Within PBEsol, CsRbB2C14 (#44) is found to have a mean nearest-neighbour (NN) distance of rubidium for a coordination number of 12 of 3.199 Å.